Simulation summary

With r2SCAN, we obtain for orthorhombic Cd1 Hg2 S1 Te3 Zn1 (space group Amm2) an atomic volume of 31.1 Å³/atom. Calculations on monoclinic Br1 Cl3 Cs1 I2 Rb1 Sn1 (space group C2) with HSE06 yield an atomic volume of 38.6 Å³/atom.